First-principles data

Calculations on Ba$_{4}$OS$_{3}$ (Pm$\bar{3}$m, #221) with GGA-PBEsol yield a density of 4.654 g/cm3, a mean nearest-neighbour (NN) spacing of 3.090 Å, a lattice parameter a of 6.180 Å, a mean bond length at the S site for 6-fold coordination of 3.090 Å and a mean bond length at the O site for 6-fold coordination of 3.090 Å. With GGA-PBEsol, we obtain for ordered Sc$_{0.5}$Al$_{0.5}$N (P3m1, #156) (-4.5% biaxial strain in the (0001) plane) a lattice parameter a of 3.178 Å, a c-axis length of 5.373 Å, a density of 3.531 g/cm3, a mean nearest-neighbour (NN) spacing of 1.920 Å, a smallest first-neighbour distance of aluminum of 1.882 Å and a distance from Al to its farthest first-shell neighbor of 1.923 Å.